Crystal, Symmetry, Case, Theory, Remark, Metastable transition level above valence band (+4/+3) [eV], Metastable transition level above valence band (+3/+2) [eV], Metastable transition level above valence band (+2/+1) [eV]
monoclinic HfO2, P21/c, S on O's site next to interstitial Li, r2SCAN meta-GGA, a level of S_O–Li_i may be missing, 0.09, 1.46, 0.67